{"compound": "ordered PtSe₀.₂₅S₀.₇₅", "space_group": "P-4m2, tetragonal", "method": "r²SCAN+rVV10", "net spin moment [μB per atom]": 0.0}